{"compound": "trigonal RhGe4", "space_group": "P3121", "system": "(10-10) surface plane, 14.3 Å film", "method": "PET-OMat-S (machine-learned potential)", "surface energy per unit area [J m-2]": 0.91}
{"compound": "SbAsTe3", "space_group": "C2/m", "system": "sheet, 2 layers", "method": "HSE03", "computed direct gap Eg,dir [eV]": 0.619}
{"compound": "tetragonal Ba2CoN2", "space_group": "I4/mmm", "system": "(001) surface plane, 19.0 Å film", "method": "DFT-PBEsol", "⟨dNN⟩ [Å]": 2.154, "distance between the top and bottom atomic planes of the slab [Å]": 16.40, "minimum interatomic distance [Å]": 1.693}
{"compound": "Y3Cu4Zn2", "space_group": "C2/m", "system": "(010) surface, 4.3 Å film", "method": "DFT (r2SCAN)", "⟨dNN⟩ [Å]": 2.561, "distance between the top and bottom atomic planes of the slab [Å]": 2.825, "minimum interatomic distance [Å]": 2.414}
{"compound": "PaCl4", "space_group": "I41/amd", "method": "HISS", "total magnetic moment per atom [μB per atom]": 0.20}
{"compound": "monoclinic Ge4Si", "space_group": "C2/m", "method": "PET-OMat-S (machine-learned potential)", "volume [A^3/atom]": 23.1}
{"compound": "Ti6Rh8NiPd", "space_group": "I4/mmm", "method": "PET-OMat-S (machine-learned potential)", "Voigt–Reuss–Hill shear modulus [GPa]": 53.17, "Young's modulus E in the Hill approximation [GPa]": 145.5, "frequency of the highest optical mode at Γ in the computed cell [cm⁻¹]": 329.5, "energy relative to the composition-weighted average of Ti3Rh4Pd and Ti3Rh4Ni in their P4/mmm forms [meV atom⁻¹]": -3.377, "Poisson's ratio (Hill)": 0.368, "longitudinal acoustic velocity (polycrystalline average) [km/s]": 5.307}
{"compound": "Au3Cu", "space_group": "R-3m", "system": "(11-20) surface, 8.5 Å film", "method": "DFT (r2SCAN)", "N(E) within ~0.2 eV of EF [states/eV per atom]": 0.305}